Simulation summary

PBEsol run on fluorite-type NiSi2 finished: a = 5.389 Å, mass per unit volume = 4.874 g/cm^3, mean distance to the closest neighbouring atom = 2.334 Å [experimental value: a = 5.407 Å (bulk), density = 4.859 g/cm³ (C1, X-ray)]
PBE run on SiGe (Cm), +1.6% biaxial strain in the (010) plane finished: a = 13.37 Å, b lattice parameter = 3.943 Å, lattice parameter c = 5.700 Å, mass per unit volume = 3.691 g/cm^3, mean distance to the closest neighbouring atom = 2.427 Å, shortest Si nearest-neighbour distance = 2.397 Å